Calculated properties

At the TASK level, a regular Si-Si bond with added 2 F near the interface of SiO2 on Si(001) (model 2) (1.9 Å into the Si from interface 1) (remark: one site in one model; shallow levels aren't counted) shows an equilibrium charge state for any Fermi level position in the Si gap of 0.00 e.